Computed values

PBEsol on HSE06 geometries gives Cu on Zn's site in wurtzite ZnO (P63mc) (charge +1, spin 1, about C1 symmetry, nucleus: Zn with 4 O at 1.95 to 2.04 Å, 3.21 Å from the atom with the most spin) (remark: the isotropic part lacks core polarization) an isotropic ⁶⁷Zn hyperfine coupling a of -2.62 MHz and an axial ⁶⁷Zn hyperfine coupling b (A∥ = a + 2b) of 0.70 MHz.

r2SCAN on HSE06 geometries gives an Al–vacancy defect pair (Al_Ga–V_Zn) in IGZO (P2/m) (Ga and Zn ordered in rows, charge -1, spin 1/2, about C1 symmetry, nucleus: Zn with 4 O at 1.97 to 1.99 Å, 1.99 Å from the atom with the most spin) (remark: this charge is never the stable one; the isotropic part lacks core polarization) an isotropic ⁶⁷Zn hyperfine coupling a of -16.5 MHz and an axial ⁶⁷Zn hyperfine coupling b (A∥ = a + 2b) of -1.64 MHz.